Calculated properties

PBE+D3(BJ) gives Mo3VS8 in P-6m2 (-1.5% biaxial strain in the (0001) plane) a lattice constant a of 3.099 Å, a unit cell dimension c of 24.02 Å, a density ρ of 4.948 g/cm³, a mean nearest-neighbor separation of 2.374 Å, a minimum first-shell distance around V of 2.331 Å and a longest V–neighbour distance in the first coordination sphere of 2.331 Å.
PBE+D3(BJ) predicts that Hf2SSeTe2 in P3m1 has a lattice constant a of 3.760 Å, a unit cell dimension c of 25.21 Å, a density ρ of 7.779 g/cm³ and a mean nearest-neighbor separation of 2.707 Å.
GGA-PBE predicts that trigonal Na₃Cl₂I in P-3m1 (+1.6% equibiaxial strain in (0001)) has a lattice constant a of 4.294 Å, a unit cell dimension c of 10.21 Å, a density ρ of 2.716 g/cm³, a mean nearest-neighbor separation of 2.970 Å, a minimum first-shell distance around Na of 2.927 Å and a longest Na–neighbour distance in the first coordination sphere of 3.179 Å.
r²SCAN+rVV10 predicts that trigonal Ga₃B₃N₅As in P3m1 (-0.75% equibiaxial strain in (0001)) has a lattice constant a of 2.786 Å, a unit cell dimension c of 17.69 Å, a density ρ of 5.398 g/cm³, a mean nearest-neighbor separation of 1.717 Å, a minimum first-shell distance around N of 1.506 Å and a longest N–neighbour distance in the first coordination sphere of 1.696 Å.
GGA-PBE predicts that monoclinic Hf₂ZrCN₂ in C2 (ordered, space group Imm2) has a lattice constant a of 5.622 Å, a b-axis lattice constant of 9.765 Å, a unit cell dimension c of 5.621 Å, a density ρ of 11.14 g/cm³ and a mean nearest-neighbor separation of 2.273 Å.
GGA-PBE gives tetragonal Fe₂CoNi in P4/mmm (-1.5% equibiaxial strain in (001)) a lattice constant a of 2.864 Å, a unit cell dimension c of 5.593 Å, a density ρ of 8.299 g/cm³, a mean nearest-neighbor separation of 2.457 Å, a minimum first-shell distance around Co of 2.454 Å and a longest Co–neighbour distance in the first coordination sphere of 2.864 Å.
PBE+D3(BJ) predicts that orthorhombic WMo₃S₈ in Imm2 (+2.4% equibiaxial strain in (010)) has a lattice constant a of 3.226 Å, a b-axis lattice constant of 23.97 Å, a unit cell dimension c of 5.588 Å, a density ρ of 5.595 g/cm³, a mean nearest-neighbor separation of 2.417 Å and a minimum first-shell distance around S of 2.413 Å.
GGA-PBEsol predicts that rhombohedral Sn₂Si₃CGe₄ in R3m (pressure: 4 GPa) has a lattice constant a of 3.842 Å, a unit cell dimension c of 48.30 Å, a density ρ of 5.037 g/cm³, a mean nearest-neighbor separation of 2.335 Å, a minimum first-shell distance around Si of 2.256 Å and a longest Si–neighbour distance in the first coordination sphere of 2.368 Å.